Calculated properties

## vitreous Y2Si2O7, one H2 molecule, at one cell's bottleneck, in a ring of 2 Y, 3 Si and 5 O atoms, centred 1.72 Å from the nearest atom of the undisturbed glass, closest contact H to O 2.18 Å
r²SCAN on r²SCAN+rVV10 geometries results
remark: not checked against measurements; a learned potential made the glass
E_TS − E_gas for permeation (TS: highest point of the easiest path through the glass, gas: free-gas reference state): 1.23 eV
E_a for diffusion (highest transition state on the easiest route through the glass vs. the most stable site): 1.20 eV

## vitreous CaMgSi2O6, one Ar atom, at one cell's bottleneck, in a ring of 1 Ca, 2 Mg, 3 Si and 6 O atoms, centred 1.97 Å from the nearest atom of the undisturbed glass, closest contact Ar to O 2.52 Å
r²SCAN+rVV10 results
remark: not checked against measurements; a learned potential made the glass; bonds of the glass change
E_TS − E_gas for permeation (TS: highest point of the easiest path through the glass, gas: free-gas reference state): 2.41 eV
E_a for diffusion (highest transition state on the easiest route through the glass vs. the most stable site): 2.60 eV
zero-point contribution to the permeation barrier: 0.03 eV

## amorphous TiSi2O6, one NH3 molecule, at one cell's bottleneck, in a ring of 1 Ti, 5 Si and 6 O atoms, centred 1.66 Å from the nearest atom of the undisturbed glass, closest contact H to O 1.76 Å
r²SCAN+rVV10 results
remark: not checked against measurements; a learned potential made the glass; one of the path's saddles is unconfirmed, so the barrier may be too low; a lower path may be missing
E_TS − E_gas for permeation (TS: highest point of the easiest path through the glass, gas: free-gas reference state): 0.29 eV
E_a for diffusion (highest transition state on the easiest route through the glass vs. the most stable site): 1.37 eV
zero-point contribution to the permeation barrier: 0.15 eV

## vitreous GeO2, one NH3 molecule, at one cell's bottleneck, in a ring of 9 Ge and 9 O atoms, centred 2.01 Å from the nearest atom of the undisturbed glass, closest contact H to O 2.07 Å
r²SCAN on r²SCAN+rVV10 geometries results
remark: not checked against measurements; a learned potential made the glass; a lower path may be missing
E_TS − E_gas for permeation (TS: highest point of the easiest path through the glass, gas: free-gas reference state): 0.34 eV
E_a for diffusion (highest transition state on the easiest route through the glass vs. the most stable site): 1.99 eV

## vitreous GeS2, one CO molecule, at one cell's bottleneck, in a ring of 8 Ge and 8 S atoms, centred 2.48 Å from the nearest atom of the undisturbed glass, closest contact O to S 2.95 Å
PBE0-D3(BJ) on r²SCAN+rVV10 geometries results
remark: not checked against measurements; a learned potential made the glass
E_TS − E_gas for permeation (TS: highest point of the easiest path through the glass, gas: free-gas reference state): 0.45 eV
E_a for diffusion (highest transition state on the easiest route through the glass vs. the most stable site): 0.73 eV

## BSG oxide with a 4:15 B-to-Si atomic ratio (simulation cell Si30B8O72), one N2 molecule, at one cell's bottleneck, in a ring of 7 Si, 3 B and 10 O atoms, centred 2.42 Å from the nearest atom of the undisturbed glass, closest contact N to B 2.66 Å
rev-vdW-DF2 on r²SCAN+rVV10 geometries results
remark: not checked against measurements; the glass is a bond-switching model
E_TS − E_gas for permeation (TS: highest point of the easiest path through the glass, gas: free-gas reference state): 0.47 eV
E_a for diffusion (highest transition state on the easiest route through the glass vs. the most stable site): 0.79 eV

## vitreous SnO2, one Kr atom, at one cell's bottleneck, in a ring of 5 Sn and 5 O atoms, centred 1.62 Å from the nearest atom of the undisturbed glass, closest contact Kr to O 2.47 Å
r²SCAN+rVV10 results
remark: not checked against measurements; a learned potential made the glass; bonds of the glass change
E_TS − E_gas for permeation (TS: highest point of the easiest path through the glass, gas: free-gas reference state): 4.99 eV
E_a for diffusion (highest transition state on the easiest route through the glass vs. the most stable site): 4.69 eV
zero-point contribution to the permeation barrier: 0.02 eV

## silicon (amorphous, hydrogenated, 10 at.% H, cell formula H12Si108), one H2 molecule, at one cell's bottleneck, in a ring of 13 Si atoms, centred 1.4 Å from the nearest atom of the undisturbed glass, closest contact H to H 1.62 Å
r²SCAN+rVV10 results
remark: not checked against measurements; a learned potential made the glass; for the intact gas, which may also react with the glass
E_TS − E_gas for permeation (TS: highest point of the easiest path through the glass, gas: free-gas reference state): 0.87 eV
E_a for diffusion (highest transition state on the easiest route through the glass vs. the most stable site): 0.87 eV
zero-point contribution to the permeation barrier: 0.09 eV

## vitreous As2Se3, one CO molecule, single-cell bottleneck, center-to-nearest-atom distance 1.31 Å in the pristine glass, closest approach 2.96 Å between O and As
r²SCAN+rVV10 results
remark: not checked against measurements; a learned potential made the glass; a lower path may be missing
E_TS − E_gas for permeation (TS: highest point of the easiest path through the glass, gas: free-gas reference state): 0.84 eV
E_a for diffusion (highest transition state on the easiest route through the glass vs. the most stable site): 0.95 eV
zero-point contribution to the permeation barrier: 0.04 eV